With GGA-PBEsol, we obtain for MgMn4ZnSe6 (#38) a volume of 22.9 Å³/atom. With vdW-DF-C09, we obtain for the (100) surface plane of BaMgIn3 (#119) (t_film = 4.8 Å) a work function of 2.79 eV. Calculations on Be3ZnTe4 (#215) with optPBE-vdW yield a volume of 24.7 Å³/atom. Calculations on the (11-20) surface plane of CdInAsS (#160) (t_film = 10.6 Å) with LDA yield an ionization energy of 5.51 eV.